{"compound": "β-Si3N4(0001) with 6.0 × 10¹⁴ NH2/cm² and 6.0 × 10¹⁴ NH/cm²", "system": "etch step (*N)SiF3 + HCl(g) + NH3(g) → *NH + NH3(g) + SiClF3(g) (HCl breaking the last Si-N back bond, with NH3 as the proton's relay; once the site has reacted with 2 HF), A_cell = 1.50 nm²", "method": "HSE06-D3(BJ)//r2SCAN+rVV10", "remark": "r2SCAN+rVV10 missed its lab check on barriers; a higher saddle may lie on the way", "transition-state energy relative to the separated reactants [eV]": -0.38, "reverse barrier from the adsorbed products [eV]": 1.14}